Q: What does DD-RSH-CAM with spin-orbit coupling give for ZnAlPS (R3)?
A: The calculated band gap is 3.63 eV.

Task: estimate the HSE06 result for YBeScO$_{4}$ (Pnma).
Answer: calculated band gap 6.14 eV

Q: What does an optimally tuned hybrid with spin-orbit coupling give for Hg$_{3}$Ga$_{4}$Se$_{9}$ (C2)?
A: The calculated band gap is 1.72 eV.

Task: estimate the HSE06 result for Tl$_{2}$TiBr$_{6}$ (P2$_{1}$/c).
Answer: calculated band gap 2.29 eV